gaseous HfCp2H2, name: bis(cyclopentadienyl)dihydridohafnium / ωB97M-V without VV10//ωB97X-D3(BJ) (remark: not checked against measurements) / mean static electronic polarizability 21.1 Å³
the product complex of the gas-phase abstraction NiCl2 + H → NiCl + HCl, doublet / r²SCAN-D4//ωB97X-D3(BJ) (remark: not checked against measurements) / enthalpy at 298 K relative to the separated reactants -128.2 kJ/mol
β-Ga2O3, point defect Hg_{Ga}, 6-fold O-coordinated Ga site, mean distance 2.00 Å, total magnetic moment 1 μB for q = 0 and 0 μB for q = -1 / DD-r²SCAN / mass-weighted displacement ΔQ between the charge states (0/-1) 3.13 amu^½ Å / largest displacement of an atom between the charge states (0/-1) 0.20 Å
tetragonal SrTiO3 in I4/mcm, vacancy of Ti next to interstitial H, charge -3, atom: Sr with 12 O at 2.55 to 3.01 Å, 3.2 Å from the defect / PBEsol ΔSCF on r²SCAN geometries (remark: such values missed their lab check, which had only other elements) / core-level Sr 3d binding-energy shift (relative to the perfect crystal) 0.06 eV
an O vacancy near the interface of amorphous SiO2 on amorphous InGaZnO4, 3.2 Å into the amorphous SiO2 from interface 1, at a site bonded to 2 Si, Fermi level at the VBM of amorphous InGaZnO4, against O2 molecules / r2SCAN (remark: one site in one model; not checked against measurements) / formation energy (charge +1) 5.13 eV / formation energy (charge 0) 5.43 eV
face-centred cubic Cu(111) / N / face-centred cubic Cu(111) stack with N at 12 × 10¹⁴ cm⁻², listed from the bottom up, close-packed rows parallel, the two leads twinned / LAK + Landauer transport (remark: the same calculation in r2SCAN missed its lab check on sharp joins of pure metals; an idealized interface; a lower structure may exist) / specific resistance 3.60 fΩ m² / mean electron reflection probability 80.1 % / Landauer conductance per area 0.2226 ×10¹⁵ S/m²
clean Rh(111), surface Rh atom (bonded to 9 Rh, and to C of the adsorbate; 0.1 Å above the adsorbate-free surface's top heavy atom; one of 4 alike) beside the adsorbed product of the step CoCp(CO)2 → Co(C5H5)(CO)* + CO*, surface coverage 1.01 nm⁻² / r²SCAN+rVV10 (remark: the product may have lower forms) / shortest bond length Rh-Rh 2.64 Å / longest bond length Rh-Rh 2.73 Å / bond length Rh-C (to the adsorbate) 2.05 Å
AlH(N(CH3)3) on Al3Sc(111), mixed Al/Sc termination / rev-vdW-DF2 (remark: this method missed its lab check) / formation energy (against Al(s), CH4(g), NH3(g) and H2(g)) 1.47 eV
interstitial O near the a-Al2O3/a-InGa3Zn2O8 interface, 0.9 Å into the amorphous InGa3Zn2O8 from interface 2, bonded to 1 Al + 1 Ga + 1 O at charge +2, bonded to 1 Ga + 1 In + 1 Zn at charge -2 / HSE06 (remark: one site in one model; a metastable level; includes a wider rearrangement of the stack; the defect moves or rebonds away from this site; not converged with the cell's size; its depth differs with its charge; this method missed its lab check; includes rebonding) / vertical level above valence band of amorphous InGa3Zn2O8 (charge -1 to -2) 3.09 eV / relaxation energy after the vertical transition (charge -1 to -2) 1.97 eV / mass-weighted displacement ΔQ between the charge states (-1/-2) 6.6 amu^½ Å
α-Al2O3 in R-3c, Si on O's site / r²SCAN with HSE06 band edges (remark: an unsure finite-size correction; such peaks were too low in GaN) / emission peak if radiative (hole capture at charge +3) 3.02 eV
reaction C6H6* → cyclo[CCHCHCHCHCH]* + H* on N/Ti-terminated TiN(100) / optB88-vdW//rev-vdW-DF2 (remark: the same calculation in rev-vdW-DF2 missed its lab check) / activation barrier from the adsorbed reactant 1.63 eV / energy of the transition state relative to the gas-phase reactant 0.85 eV
RuB2-type OsB2, DFT-r2SCAN optimised structure, a0 < c0 < b0 / HSE06 + Boltzmann transport with a constant relaxation time (remark: the same calculation in r2SCAN missed its lab check on Hall coefficients for a constant mean free path; the mean Hall coefficient's sign depends on the scattering that is assumed) / ordinary weak-field Hall coefficient at 295 K (negative if electron-like) (field along a) 0.502 ×10⁻¹⁰ m³/C / ordinary weak-field Hall coefficient at 295 K (negative if electron-like) (field along b) 1.71 ×10⁻¹⁰ m³/C / ordinary weak-field Hall coefficient at 295 K (negative if electron-like) (field along c) 4.21 ×10⁻¹⁰ m³/C / ordinary weak-field Hall coefficient at 295 K (negative if electron-like) (averaged over directions) 2.14 ×10⁻¹⁰ m³/C
wurtzite-structure Al0.75Sc0.25N with 8.33% of its cation sites occupied by La, (0001)-oriented film at -3% biaxial strain, single Al32Sc12La4N48 special quasirandom structure / r²SCAN+rVV10 / mean Born effective charge of N (perpendicular to c) -2.85 e / mean Born effective charge of N (along c) -2.96 e
the gas-phase dissociative ionization e⁻ + TeCl(NH2) → TeCl + NH2⁺ + 2 e⁻ / PBE0-D3(BJ)//ωB97X-D3(BJ) (remark: not checked against measurements) / thermochemical threshold energy at 0 K 13.42 eV
the reaction (EtCp)* → cyclo[C(CH2CH2)CHCHCHCH]* + H* on Mo(110) / harmonic transition-state theory on r²SCAN+rVV10//rev-vdW-DF2 (remark: the same calculation in rev-vdW-DF2 missed its lab check on barriers) / log10 of the forward rate constant in s⁻¹ (200 °C) 6.7 / log10 of the forward rate constant in s⁻¹ (300 °C) 7.6 / log10 of the forward rate constant in s⁻¹ (400 °C) 8.3 / log10 of the backward rate constant in s⁻¹ (300 °C, per site at unit coverages) 1.6
perovskite BaTiO3 with 1 Al for Ti and 1 Ta for Ti in 8 formula units, lowest arrangement found, stress-free, space group Cm, pseudocubic axes a ≤ b ≤ c / PBEsol on r²SCAN+rVV10 geometries (remark: not checked against measurements) / mean Born effective charge of O along a -2.99 e / mean Born effective charge of O along b -2.99 e / mean Born effective charge of O along c -2.92 e
P-4m2 phase of Si3Ge with arsenic substituted for 0.694% of its silicon atoms (2.5×10²⁰ dopants per cm³), ordered alloy, periodic array of neutral dopants, site beside 2 Si and 2 Ge, at the undoped r2SCAN lattice, site symmetry mm2, no spin-orbit coupling / r2SCAN (remark: the same calculation in HSE06 missed its lab check; another form is close in energy, and other methods may prefer it; the sampled k-points may miss some valleys) / Fermi level above the valence band edge 0.797 eV / optical effective mass of the electrons 0.437 m_e / unscreened plasma energy 0.890 eV
Ru2Al3 in I4/mmm, Os2Al3-type crystal, [100] tensile test, cell otherwise free to relax / r2SCAN / distance between the Al-Al neighbours that the load stretches most (at 12.5% tensile strain) 3.460 Å / distance between the Al-Al neighbours that the load stretches most (at 13.8% tensile strain) 3.499 Å / distance between the Al-Al neighbours that the load stretches most (at 15% tensile strain) 3.537 Å
Ir4 cluster adsorbed on the clean (-111) surface of monoclinic HfO2, lowest-energy 2D structure, lying flat / r²SCAN+rVV10 / shortest Ir-Ir distance within the cluster 2.32 Å / shortest distance to a surface O atom 2.02 Å / net Bader charge on the cluster -0.04 e / net Hirshfeld spin moment on the cluster 1.9 μB / adhesion energy against the free cluster frozen in this shape (positive if bound) 6.23 eV
zinc blende InP, point defect P_{i}, charge +2, spin 1/2, about C3v symmetry, nucleus: P with 4 In at 2.56 to 2.57 Å, 3.19 Å from the atom with the most spin / HSE06 (remark: this charge is never the stable one) / net spin on the atom (in its Voronoi cell) 0.012 electrons / net s spin on the atom (in its PAW sphere) 0.004 electrons / net p spin on the atom (in its PAW sphere) 0.003 electrons / net d spin on the atom (in its PAW sphere) 0.001 electrons
amorphous InGaZnO4 (cooled at 270 K/ps), O atom (bonded to 3 In; 2.98 Å from the defect) at an O vacancy (charge 0; the missing O was bonded to 2 In and 2 Zn; nearest metals Zn at 1.5 Å, Zn at 1.9 Å, In at 1.9 Å, In at 2.4 Å and Ga at 3.5 Å) / r2SCAN (remark: not checked against measurements; a learned potential made the glass; with the core hole its sign may differ) / initial-state O 1s binding-energy shift (relative to its element's mean in the defect-free film) -0.47 eV / initial-state O 1s binding-energy shift (relative to the same atom without the defect) 0.13 eV
Zn-Hf co-doped wurtzite GaN with 12.5% Zn and 12.5% Hf on the cation sites, zero stress, single Ga36Zn6Hf6N48 SQS, homogeneous polarization switching via the nonpolar h-BN-like phase / r²SCAN+rVV10 / volume per cation site (at the transition state) 23.06 Å³ / c/a ratio (at the transition state) 1.397 / calculated band gap (at the transition state) 1.30 eV
COOH* → CO2* + H* on Ir(111) / harmonic transition-state theory on rev-vdW-DF2 (remark: this method missed its lab check on barriers) / log10 of the forward rate constant in s⁻¹ (200 °C) 4.2 / log10 of the forward rate constant in s⁻¹ (300 °C) 5.7 / log10 of the forward rate constant in s⁻¹ (400 °C) 6.8 / log10 of the backward rate constant in s⁻¹ (300 °C, per site at unit coverages) 4.4
(0001) face of beta-Si3N4 carrying 6.0 NH2 and 6.0 NH groups per square nanometer, etch step (*N)2SiF2 + COF2(g) → (*N)SiF3 + *N(COF) (COF2 breaking the Si-N back bond; once the site has reacted with 1 HF; the site also has a dative bond to *NH2), computational cell spanning 1.50 nm² in the surface plane / HSE06-D3(BJ)//r²SCAN+rVV10 (remark: not checked against measurements) / adsorption energy before reaction (negative if bound) -0.40 eV / reaction energy (from the separated reactants to the product) 0.14 eV
appearance of F⁺ from gaseous CH3CF2 under electron impact (co-products: CH3CF + 2 e⁻), parent molecule: 1,1-difluoroethyl radical / r²SCAN-D4//ωB97X-D3(BJ) (remark: not checked against measurements) / thermochemical threshold energy at 0 K 22.51 eV
acetylacetone (enol) adsorbed on α-cristobalite SiO2(101) with 4.9 Si-CH3 per nm², coverage 0.61 per nm², reacted: C6H11O2 (with CH3 from the surface, on Si), 1 O-H bond opened and 1 O-H bond formed / HSE06-D3//r²SCAN+rVV10 (remark: not checked against measurements; other products may be lower) / reactive adsorption energy from the gas (negative if exothermic) -0.84 eV
Al,Ge-codoped polar orthorhombic (Pca2_1) HfO2 with Al on 12.5% and Ge on 6.25% of the cation sites and compensating vacancies on 3.12% of the O sites, at zero stress, single quasirandom Hf26Al4Ge2O62 supercell without domain walls, tensor axes: 1 long axis, 3 along P (P = 0 in fluorite) / HSE06 (remark: not checked against measurements; the polar phase is strongly distorted) / elastic constant C11 254 GPa / elastic constant C22 371 GPa / elastic constant C33 371 GPa / elastic constant C23 128 GPa / elastic constant C13 77 GPa / elastic constant C12 110 GPa
gaseous MoO2Br2, 10 Pa in a N2 background of 100 Pa / unimolecular rate theory on r²SCAN-D4//PBE0-D3(BJ) (remark: the same calculation in ωB97M-V missed its lab check on main-group rates) / log10 of an upper bound on the total one-step unimolecular decomposition rate in s⁻¹ (100 °C) -34.6 / log10 of an upper bound on the total one-step unimolecular decomposition rate in s⁻¹ (200 °C) -24.1 / log10 of an upper bound on the total one-step unimolecular decomposition rate in s⁻¹ (300 °C) -17.5 / log10 of an upper bound on the total one-step unimolecular decomposition rate in s⁻¹ (400 °C) -12.9
Mg-Mo co-doped wurtzite AlN with 12.5% Mg and 4.17% Mo on the cation sites, zero stress, one Al40Mg6Mo2N48 special quasirandom structure (SQS), single-domain / r²SCAN+rVV10 (remark: this method missed its lab check) / piezoelectric constant d33 8.7 pm/V / piezoelectric constant d31 -3.2 pm/V / piezoelectric constant d15 -2.5 pm/V / piezoelectric constant d33,f of a clamped film (along c) 6.36 pm/V
single carbon atom on the (111) face of silver / transition-state theory on RPBE with r²SCAN+rVV10's prefactor (remark: the same calculation in r2SCAN+rVV10 missed its lab check on barriers) / rate per path of hopping in the easiest direction (25 °C) 3.8e+10 s⁻¹ / rate per path of hopping in the easiest direction (100 °C) 1.1e+11 s⁻¹ / rate per path of hopping in the easiest direction (250 °C) 4e+11 s⁻¹
RhPb2 in I4/mcm / r2SCAN / lattice constant a 6.725 Å / lattice constant c 5.888 Å; vs measured: a = 6.65, c = 5.85 Å (CuAl2 type (C16))
an extra N atom in amorphous Ru50Ta50, in one cell, at the highest saddle of the easiest endless path, with nearby atoms Ta 2.01, Ru 2.02, Ta 2.03, Ta 2.31 Å away, without zero-point energy / r2SCAN (remark: not checked against measurements; for H in metallic glasses such barriers are mostly above the measured ones; a learned potential made the glass) / activation energy of permeation (per atom, from N2 gas) -0.17 eV / activation energy of diffusion 1.86 eV